{"formula": "F on O's site in amorphous InGaZnO4 (cooled at 270 K/ps)", "case": "at an O site originally bonded to Zn at 1.93 Å, In at 2.06 Å, In at 2.13 Å", "xc": "r2SCAN", "remark": "a learned potential made the glass; not checked against measurements; one site in one model", "Fermi level, counted upwards from the conduction band minimum, at which the ion takes two electrons and parts into a neutral O vacancy and a distant ion (charge +1) [eV]": 0.99}
{"formula": "fluorine incorporated in place of oxygen in an amorphous oxide of In, Ga and Zn in the atomic ratio 1:3:2", "case": "at an O position whose bonds measured 1.86 and 1.89 Å to Ga and 2.19 Å to In before the defect was introduced", "xc": "DD-PBE0", "remark": "a learned potential made the glass; not checked against measurements; one site in one model", "Fermi level, counted upwards from the conduction band minimum, at which the ion takes two electrons and parts into a neutral O vacancy and a distant ion (charge +1) [eV]": -0.09}